Computed values

tetragonal CsNaFe₄As₄ (P4/mmm) / DFT (r2SCAN) / width of the hyperbolic range of photon energy 0.32 eV / chroma C* 6 / lightness L* 62 / redness a* 4 / yellowness b* -5 / least plasma energy over polarisations 0.20 eV
Si11As6H6F4 (P3) / DFT (r2SCAN) / net moment 0.00 μB per atom
cubic Nd₃In₂Al₃O₁₂ (Ia3̄d) / hybrid DFT (HSE06) (remark: 4f levels left out) / calculated least direct gap 5.19 eV
rhombohedral NaZn₂ScO₄ (R3̄m), temperature: 300 / Boltzmann equation in r²SCAN / mean lattice thermal conductivity at 300 K by the Boltzmann equation in r2SCAN 12.87 W/(m K) / lattice thermal conductivity in r2SCAN at 300 K in the worst direction 6.84 W/(m K) / ratio of the lattice thermal conductivity in r2SCAN at 300 K in the best direction to that in the worst 2.3 / mean width of the phonons, as a share of their frequency, in r2SCAN at 300 K 1.9 % / share of the lattice thermal conductivity that is tunnelling between modes at 300 K by the Boltzmann equation in r2SCAN 2.08 %
tetragonal Mg₂SiTe₄ (I4̄) / DFT (r2SCAN) / volume 32.9 Å³ per atom
orthorhombic Rb₄Ba₃Bi(CO₃)₄SeF₃ (Pmm2) / rev-vdW-DF2 / net moment 0.00 μB per atom
tetragonal ThMgAsN (P4/nmm) / hybrid DFT (HSE06) / calculated least direct gap 1.76 eV
monoclinic Na₂PdC₄ (P2₁/c) / hybrid DFT (HSE06) / energy of formation 0.32 eV per atom